When the undissociated screw dislocation in cubic C [Fd3̄m] (Burgers vector 1/2⟨110⟩, line along ⟨110⟩, core structure: glide set, reconstructed with a double period, dipole array with cores 12 Å apart) is calculated with HSE06 on r2SCAN geometries (remark: this method missed its lab check), the highest filled level above the bulk valence band (with a bulk gap of 5.29 eV) is 0.09 eV and the lowest empty level above the bulk valence band (with a bulk gap of 5.29 eV) is 4.53 eV. When Feᵢ migration in 4H-CSi (path: the lowest for long-range travel within one plane, charge +2) is calculated with r2SCAN (remark: a change of spin could lower the barrier; a rival form or path lies close; not checked against measurements), the migration volume (positive if pressure raises the barrier) is 9.6 Å³. We ran PBE0-D3(BJ)//ωB97X-D3(BJ) on the gas-phase dissociative electron attachment e⁻ + TiCpCl → TiCl⁻ + Cp (remark: not checked against measurements) and found that its thermochemical threshold energy at 0 K is 3.55 eV. We ran r2SCAN ΔSCF on r2SCAN+rVV10 geometries on an O atom (bonded to H and C, and to Al of the surface) of intact adsorbed MeOH on pristine NiAl (110) facet (surface concentration Γ = 1.08 nm⁻²) (remark: not checked against measurements) and found that its core-level O 1s binding-energy shift (relative to O bonded to H and C in gaseous MeOH, after adding the adsorbate-free surface's work function) is -0.36 eV, its initial-state part of the O 1s shift (relative to O bonded to H and C in gaseous MeOH, after adding the adsorbate-free surface's work function) is 2.87 eV and its final-state (screening) part of the O 1s shift (relative to O bonded to H and C in gaseous MeOH, after adding the adsorbate-free surface's work function) is -3.23 eV. We ran transition-state theory on r2SCAN+rVV10 on the reaction Ru(C6H6)(chd) → C12H13Ru* + H* (by C-H scission; Ru(C6H6)(chd) = (benzene)(1,3-cyclohexadiene)ruthenium) at a full inhibitor layer of bis(dimethylamino)dimethylsilane (bound by SiMe2(NMe2)2 → SiC6H17N2* + ½ H2; 1.9 per nm²), less one molecule per cell, on bare ruthenium(0001) (supercell area 1.57 nm², p_gas = 10 Pa) (remark: not checked against measurements; a higher saddle may lie on the way; assumes that the H is carried off; with estimated vibrations) and found that its log10 of the net rate per site in s⁻¹, ignoring competing reactions (150 °C) is 4.2, its log10 of the net rate per site in s⁻¹, ignoring competing reactions (250 °C) is 4.2 and its log10 of the net rate per site in s⁻¹, ignoring competing reactions (350 °C) is 4.1. When Ag [Fm-3m] (r2SCAN structure) is calculated with HSE06, the ballistic conductance per area (across the (001) plane) is 0.849 ×10¹⁵ S/m², the ballistic conductance per area (across the (110) plane) is 0.904 ×10¹⁵ S/m² and the ballistic conductance per area (across the (111) plane) is 0.866 ×10¹⁵ S/m². We ran r2SCAN+rVV10 on the reaction Y-O + H2O → Y-OH + H-O of one molecule with one Y-O bond in Y₂O₃ glass (at one 2.27 Å bond picked for a low product and as typical, with the attacked Y bonded to 7 O, and the leaving O to 4 Y at angles of 93°, 123° and 133° to the bond, in the product) (remark: a learned potential made the glass; other bonds change too; the attacked bond doesn't fully break) and found that its distance from the attacked Y to the leaving O is 2.29 Å, its distance from the attacked Y to the molecule's O is 2.76 Å, its distance from the molecule's O to the transferred H is 4.17 Å and its distance from the leaving O to the transferred H is 1.01 Å. When the reaction CH3NH2* → CH2NH2* + H* on Si-terminated PtSi(011) (axes b < a < c) is calculated with harmonic transition-state theory on r2SCAN+rVV10//rev-vdW-DF2 (remark: the same calculation in rev-vdW-DF2 missed its lab check on barriers; the barrier may be too low, as DFT didn't follow the whole path; a much lower path may exist), the log10 of the forward rate constant in s⁻¹ (200 °C) is -3.2, the log10 of the forward rate constant in s⁻¹ (300 °C) is -0.3, the log10 of the forward rate constant in s⁻¹ (400 °C) is 1.8, the log10 of the backward rate constant in s⁻¹ (300 °C, per site at unit coverages) is -1.4 and the log10 of the reaction probability per collision from the gas (300 °C) is -2.4. We ran rev-vdW-DF2 on CH₂NH on Mo/N-terminated β-Mo₂N(001) (remark: this method missed its lab check on binding energies) and found that its harmonic free energy of adsorption at 10 Pa (200 °C) is -1.23 eV, its harmonic free energy of adsorption at 10 Pa (300 °C) is -0.95 eV and its harmonic free energy of adsorption at 10 Pa (400 °C) is -0.68 eV. We ran r2SCAN+rVV10 with spin–orbit coupling on C substituting for N in an isolated β-ZrNCl monolayer (remark: one charge is never the lowest in HSE06 (negative U); such values missed their lab check) and found that its transition level above valence band (+1/0) is 0.93 eV, its transition level below conduction band (+1/0) is 1.26 eV, its transition level relative to the vacuum level (+1/0) is -6.01 eV, its transition level above valence band (0/-1) is 0.93 eV, its transition level below conduction band (0/-1) is 1.26 eV and its transition level relative to the vacuum level (0/-1) is -6.02 eV. When the gas-phase dissociative ionization e⁻ + LaCl2(NMe2) → LaCl2⁺ + NMe2 + 2 e⁻ is calculated with B2GP-PLYP-D3(BJ)//ωB97X-D3(BJ) (remark: not checked against measurements), the thermochemical threshold energy at 0 K is 9.68 eV. When the reaction Mo(NtBu)2(NMe2)2 → Mo(NtBu)2(NMe2)* + NMe2* (Mo(NtBu)2(NMe2)2 = bis(tert-butylimido)bis(dimethylamido)molybdenum) at a full inhibitor layer of 3-hexyne (bound by hexyne → C6H9* + ½ H2; 2.8 per nm²), less one molecule per cell, on bare TiN(100) (1.78 nm² cell, gas at 10 Pa) is calculated with transition-state theory on rev-vdW-DF2//r2SCAN+rVV10 (remark: not checked against measurements; a product has no bond to the surface, and might desorb; from a constrained structure, not a true saddle; with estimated vibrations), the log10 of the reverse rate constant in s⁻¹ (250 °C) is 4.5.